## amorphous SiO2 film surface with an areal OH density of 4.1/nm², reaction [C2F3O2]* + Mo(CO)6 → [C2F3O2]Mo(CO)5* + CO at a full inhibitor layer of CF3COOH (bound by CF3COOH + OH* → C2O2F3* + H2O; 3.4 per nm²), 1.45 nm² slab cell, gas phase at 10 Pa
transition-state theory on ωB97M-V//r2SCAN+rVV10 results
remark: not checked against measurements; an unconfirmed saddle; one patch of a glass that a learned potential made; the slab has a lower form; with estimated vibrations
Arrhenius activation energy of the reaction from the adsorbed state at 250 °C: 1.36 eV
common logarithm of the forward reaction rate coefficient (per second, from the adsorbed state) at 250 °C: -0.3
common logarithm of the rate coefficient for the reverse process (per second) at 250 °C: 8.7
log10 of the reaction probability at 250 °C: -11.8